First-principles data

Crystal	Symmetry	Case	Method	Remark	Result
LaRhBN	P4/nmm	-	DFT (PBEsol)	-	DOS near E$_F$ (about ±0.2 eV) 0.225 states/eV per atom; VRH shear modulus G 74.02 GPa; isotropic Young's modulus in the Voigt–Reuss–Hill (VRH) scheme 195.4 GPa; elastic stiffness constant C$_{11}$ 245.6 GPa; elastic stiffness constant C$_{12}$ 148.3 GPa; elastic stiffness constant C$_{13}$ 131.5 GPa
Ga3Al3As4Sb2	Pmm2	neutral Ga interstitial, 24-atom cell	DFT (r2SCAN)	-	largest atomic shift in the host crystal 0.192 angstrom
Pt4Ni3Ga	I4/mmm	(100) surface, 7.7 Å film	DFT (r2SCAN)	-	net magnetization 0.48 μB per atom
NaCd4As3	R-3m	Mg substituting for Cd (3-fold site), 1 in 16	r2SCAN+SOC	doubtful: it includes the strain energy of another functional's geometry	substitutional energy -1.03 eV
La$_4$Ag$_3$Sn intermetallic	I4/mmm	-	DFT (PBEsol)	-	elastic stiffness constant C$_{33}$ 59.05 GPa; elastic stiffness constant C$_{44}$ 24.97 GPa; ν$_{VRH}$ 0.394; polycrystalline P-wave velocity 3.135 km s⁻¹; transverse sound velocity v$_t$ of the polycrystalline aggregate 1.312 km s⁻¹; Θ$_D$ (elastic) 146.7 K
K2MnSe2	Ibam	Zn substituting for Mn, 1 in 6	hybrid DFT (HSE06)	not the ground state	theoretical widest DOS gap near the Fermi level E$_F$ 2.644 eV; theoretical E$_{LUMO}$ − E$_{HOMO}$ 2.644 eV; net spin magnetic moment per cell 25 μ_B; maximum spin magnetic moment on a single atom 4.510 μ_B
ZnWO4	P2/c	Si substituting for W, 1 in 4	DD-r2SCANH	-	theoretical E$_{LUMO}$ − E$_{HOMO}$ 3.257 eV; net spin magnetic moment per cell 2 μ_B; maximum spin magnetic moment on a single atom 0.787 μ_B
Ba$_2$AgIn$_7$ intermetallic	C222	Mg$_{In}$ (site 1 of 5), 1 in every 21 substituted	DFT (r2SCAN)	-	lattice parameter a 6.955 angstrom; unit cell dimension b 6.965 angstrom; cell parameter along the c axis 12.09 angstrom; mean dopant-site bond length (CN = 4) 2.863 angstrom; volumetric strain based on volume per atom -0.107 %
SrAl$_2$S$_4$ (strontium thioaluminate)	I422	-	DFT-LDA	-	bulk modulus 49 GPa
Ba$_4$Au$_3$Al intermetallic	Pmm2	-	DFT (r2SCAN)	-	lattice parameter a 4.697 angstrom; unit cell dimension b 4.818 angstrom; cell parameter along the c axis 12.32 angstrom
Rh4NiZn	C2/m	(010) surface, 3.9 Å film	DFT (r2SCAN)	doubtful	DOS near E$_F$ (about ±0.2 eV) 1.261 states/eV per atom
Zr2Cu2P3	P-1	neutral Cu vacancy (6-fold site), 28-atom cell, from the pure elements	r2SCAN+SOC	doubtful: it includes the strain energy of another functional's geometry	E$_f$ 0.30 eV